DFT results

When tetragonal CN2Zn [I-4m2] is calculated with DFT-PBEsol, the bulk modulus B is 89 GPa.
We ran non-SCC DFTB (tight binding) on orthorhombic CSi [I212121] (biaxially strained by +1% in the (001) plane, cell otherwise fixed) and found that its E(ε) − E(0) is 2.712 meV/atom and its average in-plane stress (tensile positive) is 3.554 GPa.
When monoclinic CdNaS2Tl [C2/m] is calculated with PET-OMAD-S (machine-learned potential), the heat of formation is -0.66 eV per atom.
We ran DFT (r2SCAN) on AlGaTe5 [I-4] and found that its minimum optical phonon frequency ω_min at the Γ point (imaginary modes negative) is 69.53 1/cm, its relative permittivity εr (electronic contribution, averaged over directions) is 11.12 and its static refractive index n(0) averaged over directions is 3.335.